First-principles data

* IrSi2, (111)-cut slab, about 10 Å thick, with Al for the outermost Si: r²SCAN (remark: doubtful) work function 4.1 eV